Computed values

Crystal & Space group & Case & Functional & Remark & Aluminum-27 A-tensor principal value closest to zero [MHz] & Aluminum-27 A-tensor principal value ranked second by magnitude [MHz] & Largest-magnitude principal value of the ²⁷Al hyperfine tensor [MHz] \\
\hline
wurtzite AlN & P63mc & Zr on Al's site, charge -1, spin 1, about C3v symmetry, nucleus: Al with 4 N at 1.83 to 1.90 Å, 3.2 Å from the atom with the most spin, mean of 6 alike & HSE06 & the isotropic part lacks core polarization & 8.78 & 9.98 & 11.2 \\
alpha-alumina & - & (V_O–Hf_Al) defect complex, charge -2, spin 1/2, about C1 symmetry, nucleus: Al with 6 O at 1.79 to 2.00 Å, 3.0 Å from the atom with the most spin & HSE06 & the isotropic part lacks core polarization & 24.6 & 25.1 & 27.5 \\